compound, symmetry, system, method, remark, net magnetization [μ_B/atom]
MnSeTe, -, "isolated sheet, 2L, parallel, top-layer Se over bottom-layer Mn", HSE06, -, 1.0
HfCoPdIn, No. 129, -, PBEsol, -, 0.2
Ti2Fe4AlGa, No. 123, 1/1 superlattice, LDA, -, 0.1
NpAlGa, No. 191, 2/2 superlattice, PBEsol+SOC, -, 1.0
TaMnO2F4, No. 123, 1/1 superlattice, HSE06, -, 0.5
Fe3Pd4Ni, No. 139, -, r2SCAN, -, 1.5
HfFeZn2Ag2, No. 115, 2/2 superlattice, r²SCAN+SOC, -, 0.3
Ti2Co4CuRh, No. 123, 1/1 superlattice, r2SCAN, doubtful, 0.4